Simulation summary

gamma-molybdenum monocarbide, -1% equibiaxial strain in (0001) by PET-OMAD-S (machine-learned potential) (remark: without LO-TO splitting) => maximum zone-center phonon frequency (no LO-TO splitting) 599 1/cm
Ca2LaO6Ta in R-3, lattice fixed to that of Sr2LaTaO6 by r2SCAN meta-GGA (remark: without LO-TO splitting) => maximum zone-center phonon frequency (no LO-TO splitting) 723 1/cm
AuIn3Sb4 in I-42m by DFT (PBEsol) (remark: without LO-TO splitting) => maximum zone-center phonon frequency (no LO-TO splitting) 171 1/cm
AsO6SnTa in P312 by HSE06 hybrid DFT (remark: without LO-TO splitting) => maximum zone-center phonon frequency (no LO-TO splitting) 793 1/cm